Calculated properties

compound	symmetry	case	theory	remark	result
Rh monomer on bare TiN(100)	-	adsorbed without reacting with the surface	r2SCAN+rVV10	this method missed its lab check	−E_ads, relative to the free atom (positive for stable adsorption) 3.77 eV
monoclinic InGaZnO₄	P2/m, No. 10	Si_Ga-Fᵢ associate, Ga and Zn ordered in rows, charge +1, spin 1/2, about C1 symmetry, nucleus: O with 1 Ga at 1.82 Å and 1 Zn at 2.00 Å, with the most spin	HSE	a lower, rearranged state exists	¹⁷O HFC principal value Aii (lowest in magnitude) 56.1 MHz; intermediate-magnitude principal value of the ¹⁷O hyperfine tensor 57.3 MHz; ¹⁷O HFC principal value Aii (greatest in magnitude) -244 MHz; core contribution to the ¹⁷O Fermi contact term 86.7 MHz
amorphous Ga-Zn oxide (Ga:Zn = 1:5)	-	Zn atom (bonded to 4 O at 1.94 to 2.02 Å), defect-free, quenched sample 1	r2SCAN with semicore states	such values missed their lab check; a learned potential made the glass	zinc-67 quadrupolar coupling C_Q -13.5 MHz
vacancy-compensated Sr-doped Pca2₁ ZrO₂ (Sr on 6.25% of cation sites, vacancies on 3.12% of O sites) with the dopants filling adjacent cation planes normal to b in turn	-	fully relaxed Zr₃₀Sr₂O₆₂ supercell	r2SCAN+rVV10	not checked against measurements	average high-frequency dielectric constant ε∞ 4.92
cleavage of the Ge–Si bond by aqueous HF₂⁻ in the GeH(GeH₃)(SiH₃)-SiH₃ cluster model of SiGe	-	reactants plus 3 explicit H2O, etchant conc. 1 M, direct non-adduct route	r2SCAN-D4/SMD//B3LYP-D4	this method missed its lab check; the change with temperature is unreliable; ωB97M-V's barriers for Ge and SiGe are far above those from measured etch rates	log₁₀(k_TST/s⁻¹) per bond (80 °C, [etchant] = 1 M) -13.2
rocksalt MgO with 4 Mg replaced by Be in a supercell of 16 formula units	-	0% equibiaxial strain in the (111) film plane, single quasirandom cell in space group P1, a ≤ b ≤ c in the pseudocubic frame	DFT-LDA	the same calculation in PBEsol on the r2SCAN+rVV10 structure missed its lab check; for one orientation of the dopants	optical relative permittivity parallel to a 3.14; high-frequency dielectric constant along b 3.15; ε∞ (E ∥ c) 3.14
IrF₆* + B* → IrF₅* + BF* on Ir(211)	-	-	r2SCAN+rVV10//rev-vdW-DF2	the same calculation in rev-vdW-DF2 missed its lab check	energy barrier measured from the isolated adsorbed reactants 1.04 eV
non-crystalline In–Ga–Zn oxide with [In]:[Ga]:[Zn] = 1:3:6	-	O atom (bonded to 3 Zn; 3.59 Å from the defect) at an O vacancy holding one H (charge +1; as H on metal; the missing O was bonded to 2 Ga and 1 Zn; nearest metals Ga at 1.8 Å, Zn at 2.3 Å, Ga at 2.3 Å, Zn at 3.1 Å and Ga at 3.1 Å)	HSE06 on r2SCAN geometries	such values missed their lab check; a learned potential made the glass	C_Q (e²qQ/h) of ¹⁷O 4.68 MHz